Simulation summary

crystal	symmetry	case	method	remark	result
Sc2CoGa	No. 225	neutral antisite Sc on the Ga sublattice (Sc_Ga), 32-atom cell	HSEsol	not the ground state	density of states within about 0.4 eV of the Fermi level 0.410 states/eV per atom; spin polarisation near the Fermi level 2.32 %; net spin moment of the cell 7.53 μB; largest spin moment on one atom 1.854 μB
BaCu	R-3m	La substituting for Ba, 1 in 14	r2SCAN+SOC	doubtful: it includes the strain energy of another functional's geometry	substitution energy 0.0 eV
Co5Pt2	C2/m	-	r²SCAN	-	net moment 1.5 μB/atom
β-strontium cyanamide	No. 166	(11-20) surface plane, 7.9 Å film	r2SCAN+rVV10	-	calculated band gap 2.9 eV